Calculated properties

Task: estimate the r2SCAN+rVV10 result for SiHCl₃ on the 2×1 Si(100) surface, each dimer half OH- and half H-terminated, with the OH ends all on one side of the row (coverage 0.85 per nm², intact) (remark: at best metastable, as a reacted form is lower in r2SCAN+rVV10).
Answer: shortest H···Cl hydrogen-bond distance (surface O-H donor) 2.41 Å, largest change in Si–Cl bond distance upon adsorption 0.018 Å and largest change in Si–H bond distance upon adsorption -0.003 Å